{"compound": "Ca₂ZrSnO₆", "space_group": "R3, rhombohedral", "system": "119Sn Mössbauer spectrum", "method": "DFT-r2SCAN", "isomer shift against CaSnO3 or SnO2 (Sn) [mm/s]": 0.07, "quadrupole splitting (Sn) [mm/s]": -0.14, "field gradient Vzz (Sn) [×10²¹ V/m²]": 1.65, "field gradient's asymmetry (Sn)": 0.00}
{"compound": "La₂MgSn", "space_group": "Fm-3m, cubic", "system": "119Sn Mössbauer spectrum", "method": "DFT-r2SCAN", "isomer shift against CaSnO3 or SnO2 (Sn) [mm/s]": 2.00, "quadrupole splitting (Sn) [mm/s]": 0.00}
{"compound": "La₂Zn₃Sn", "space_group": "Fmmm, orthorhombic", "system": "119Sn Mössbauer spectrum", "method": "DFT-r2SCAN", "isomer shift against CaSnO3 or SnO2 (Sn) [mm/s]": 1.79, "quadrupole splitting (Sn) [mm/s]": 0.28, "field gradient Vzz (Sn) [×10²¹ V/m²]": -3.32, "field gradient's asymmetry (Sn)": 0.25}
{"compound": "Pt₂RhSn", "space_group": "P4/mmm, tetragonal", "system": "119Sn Mössbauer spectrum", "method": "DFT-r2SCAN", "isomer shift against CaSnO3 or SnO2 (Sn) [mm/s]": 1.45, "quadrupole splitting (Sn) [mm/s]": -0.30, "field gradient Vzz (Sn) [×10²¹ V/m²]": 3.59, "field gradient's asymmetry (Sn)": 0.00}
{"compound": "SrPdPtSn", "space_group": "R3m", "system": "119Sn Mössbauer spectrum", "method": "DFT-r2SCAN", "isomer shift against CaSnO3 or SnO2 (Sn) [mm/s]": 1.54, "quadrupole splitting (Sn) [mm/s]": -1.49, "field gradient Vzz (Sn) [×10²¹ V/m²]": 18.0, "field gradient's asymmetry (Sn)": 0.00}
{"compound": "SnAs₂O₄", "space_group": "P2₁/c, monoclinic", "system": "119Sn Mössbauer spectrum", "method": "DFT-r2SCAN", "isomer shift against CaSnO3 or SnO2 (Sn) [mm/s]": 3.44, "quadrupole splitting (Sn) [mm/s]": 1.93, "field gradient Vzz (Sn) [×10²¹ V/m²]": -22.9, "field gradient's asymmetry (Sn)": 0.29}
{"compound": "Hf3Zr3NiSn2", "space_group": "P-62m", "system": "119Sn Mössbauer spectrum", "method": "DFT-r2SCAN", "isomer shift against CaSnO3 or SnO2 (Sn) [mm/s]": 1.69, "quadrupole splitting (Sn) [mm/s]": -1.02, "field gradient Vzz (Sn) [×10²¹ V/m²]": 12.3, "field gradient's asymmetry (Sn)": 0.00}
{"compound": "Na₂AgSnBr₅", "space_group": "Cmc2₁, orthorhombic", "system": "119Sn Mössbauer spectrum", "method": "r²SCAN+rVV10", "isomer shift against CaSnO3 or SnO2 (Sn) [mm/s]": 4.21, "quadrupole splitting (Sn) [mm/s]": 0.50, "field gradient Vzz (Sn) [×10²¹ V/m²]": -6.03, "field gradient's asymmetry (Sn)": 0.14}
{"compound": "MgPd₈Sn₂", "space_group": "Immm, orthorhombic", "system": "119Sn Mössbauer spectrum", "method": "DFT-r2SCAN", "isomer shift against CaSnO3 or SnO2 (Sn) [mm/s]": 1.55, "quadrupole splitting (Sn) [mm/s]": 0.27, "field gradient Vzz (Sn) [×10²¹ V/m²]": -2.93, "field gradient's asymmetry (Sn)": 0.79}
{"compound": "Mg₆AgSn", "space_group": "P4/mmm, tetragonal", "system": "119Sn Mössbauer spectrum", "method": "DFT-r2SCAN", "isomer shift against CaSnO3 or SnO2 (Sn) [mm/s]": 2.08, "quadrupole splitting (Sn) [mm/s]": -0.62, "field gradient Vzz (Sn) [×10²¹ V/m²]": 7.45, "field gradient's asymmetry (Sn)": 0.00}
{"compound": "In2Sn", "space_group": "I4/mmm", "system": "119Sn Mössbauer spectrum", "method": "DFT-r2SCAN", "isomer shift against CaSnO3 or SnO2 (Sn) [mm/s]": 2.86, "quadrupole splitting (Sn) [mm/s]": -0.33, "field gradient Vzz (Sn) [×10²¹ V/m²]": 3.93, "field gradient's asymmetry (Sn)": 0.00}
{"compound": "Y12Co5Sn", "space_group": "Immm", "system": "119Sn Mössbauer spectrum", "method": "DFT-r2SCAN", "isomer shift against CaSnO3 or SnO2 (Sn) [mm/s]": 1.67, "quadrupole splitting (Sn) [mm/s]": -0.36, "field gradient Vzz (Sn) [×10²¹ V/m²]": 3.90, "field gradient's asymmetry (Sn)": 0.79}
{"compound": "CsLiSnS₂", "space_group": "C2/m, monoclinic", "system": "119Sn Mössbauer spectrum", "method": "r²SCAN+rVV10", "isomer shift against CaSnO3 or SnO2 (Sn) [mm/s]": 2.80, "quadrupole splitting (Sn) [mm/s]": 1.29, "field gradient Vzz (Sn) [×10²¹ V/m²]": -15.4, "field gradient's asymmetry (Sn)": 0.25}
{"compound": "Sr3SnBr4F4", "space_group": "P4mm", "system": "119Sn Mössbauer spectrum", "method": "DFT-r2SCAN", "isomer shift against CaSnO3 or SnO2 (Sn) [mm/s]": 4.43, "quadrupole splitting (Sn) [mm/s]": -0.29, "field gradient Vzz (Sn) [×10²¹ V/m²]": 3.54, "field gradient's asymmetry (Sn)": 0.00}
{"compound": "NaSn₂SbCl₈", "space_group": "P2/m, monoclinic", "system": "119Sn Mössbauer spectrum", "method": "r²SCAN+rVV10", "isomer shift against CaSnO3 or SnO2 (Sn) [mm/s]": 4.28, "quadrupole splitting (Sn) [mm/s]": 0.34, "field gradient Vzz (Sn) [×10²¹ V/m²]": -4.08, "field gradient's asymmetry (Sn)": 0.33}
{"compound": "MgGa₂SnN₄", "space_group": "I-42m, tetragonal", "system": "119Sn Mössbauer spectrum", "method": "DFT-r2SCAN", "isomer shift against CaSnO3 or SnO2 (Sn) [mm/s]": 0.97, "quadrupole splitting (Sn) [mm/s]": 0.41, "field gradient Vzz (Sn) [×10²¹ V/m²]": -4.92, "field gradient's asymmetry (Sn)": 0.00}